Calculated properties

compound, space group, method, ρ [g cm⁻³], energy relative to competing phases [meV atom⁻¹], atomization energy per atom [eV/atom], electronic DOS g(EF) [per eV per atom]
Sc2W3C5, P63/mmc, GGA-PBE, 10.59, 4, 7.61, 0.29